Crystal  Space group  System  Method  Remark  Result
BC2N  Pmm2  -  SevenNet-0+D3(BJ) (machine-learned potential)  -  lowest optical phonon at the zone centre (negative if imaginary) 613.7 cm⁻¹
GaAlP2  P-4m2  under uniaxial strain of -1.5% in the [100] direction  DFT-PBE  -  lowest optical phonon at the zone centre (negative if imaginary) 121.5 cm⁻¹
Al4P3Sb  R3m  -  GFN1-xTB (tight binding)  -  lowest optical phonon at the zone centre (negative if imaginary) 22.06 cm⁻¹
CuAsO  Pnma  -  SevenNet-l3i5 (machine-learned potential)  -  lowest optical phonon at the zone centre (negative if imaginary) 26.84 cm⁻¹
MoRu  P-6m2  -3.6% (0001) biaxial strain  DFT-PBEsol  -  lowest optical phonon at the zone centre (negative if imaginary) 147.4 cm⁻¹
GeSn4C  Cm  -  PET-MAD-S 1.6 (machine-learned potential)  -  lowest optical phonon at the zone centre (negative if imaginary) 51.44 cm⁻¹
NaAlSi  P4/nmm  -  DFT-r2SCAN  -  lowest optical phonon at the zone centre (negative if imaginary) 112.5 cm⁻¹
marcasite-type FeSe2  -  under uniaxial strain of -1.5% in the [001] direction  MACE-MPA-0 (machine-learned potential)  -  lowest optical phonon at the zone centre (negative if imaginary) 112.0 cm⁻¹
Y3Sc2AlN6  P3m1  -  MACE-MPA-0 (machine-learned potential)  -  lowest optical phonon at the zone centre (negative if imaginary) 78.51 cm⁻¹
Hg2STe  R3m  -  DFT-r2SCAN  -  lowest optical phonon at the zone centre (negative if imaginary) 16.12 cm⁻¹
TiSnS4  -  2D form, ε_biax = +1.5% in plane  DFT-PBE  -  lowest optical phonon at the zone centre (negative if imaginary) -133.5 cm⁻¹
MoNi  P4/mmm  -  DFT-PBE  -  lowest optical phonon at the zone centre (negative if imaginary) 174.1 cm⁻¹
AuBr  -  sheet, +1% biaxial strain in its plane  SevenNet-l3i5 (machine-learned potential)  doubtful: it relaxed to a cell whose proportions differ from the given one's by over 8%  lowest optical phonon at the zone centre (negative if imaginary) 29.10 cm⁻¹
ScAlN2  P-6m2  sheared by +4.5% between the [1-100] and [0001] axes  DFT (LDA)  -  lowest optical phonon at the zone centre (negative if imaginary) -61.95 cm⁻¹; mean electronic relative permittivity 6.293
RhCu2Al2  R3m  -  SevenNet-l3i5 (machine-learned potential)  -  lowest optical phonon at the zone centre (negative if imaginary) 76.32 cm⁻¹
Li6O2ClBr  P4/mmm  +3.6% uniaxial strain along [001], other dimensions held  DFT-PBE  -  lowest optical phonon at the zone centre (negative if imaginary) 99.63 cm⁻¹; mean electronic relative permittivity 3.352; long-wavelength refractive index (mean over directions) 1.831; birefringence (extraordinary less ordinary index) 0.008